Calculated properties

Sr4Ir (space group I41/amd); r2SCAN meta-GGA; Sr 4d contribution to N(E_F) in states per eV per Sr atom 0.53; Ir 5d contribution to N(E_F) in states per eV per Ir atom 0.22
tetragonal Ba₂AgZn₃Sn₄ (space group P4̄m2, tetragonal); r2SCAN meta-GGA (remark: metallic, and in good metals electrons carry most of the heat); Pugh ratio (K/G) 2.09; compressional wave velocity 3.52 km s⁻¹; S-wave velocity V_S 1.90 km s⁻¹; Debye sound velocity v_D 2.13 km s⁻¹; characteristic Debye temperature Θ 214 K; amorphous limit of the lattice thermal conductivity 0.47 W/m·K
hexagonal Zr₃Ni₄Ge₂ (space group P6̄2m, hexagonal); r2SCAN meta-GGA; ΔE_f -0.7 eV atom⁻¹
LiCr3Cl8 (space group R-3m); r2SCAN+U+rVV10; calculated bandgap energy 0.0 eV
tetragonal Mg₅AgIn₈ (space group I4̄, tetragonal); r2SCAN meta-GGA; volume per atom 24 A^3/atom
monoclinic GaNpSn₂Br₈ (space group P2/m, monoclinic); r2SCAN+U; ⟨q_Bader⟩(Ga) 0.70 e; ⟨q_Bader⟩(Np) 2.00 e; ⟨q_Bader⟩(Sn) 1.23 e; ⟨q_Bader⟩(Br) -0.64 e
rhombohedral Mg₂RhIrO₆ (space group R3, rhombohedral), 193Ir Mössbauer parameters; r2SCAN meta-GGA; Ir isomer shift relative to Ir metal -0.54 mm/s
FrBeCl3 (space group C2/m); r2SCAN+rVV10; calculated lowest direct bandgap 6.35 eV; calculated band gap including spin-orbit coupling 6.23 eV; calculated direct gap E_g,dir with spin-orbit coupling included 6.30 eV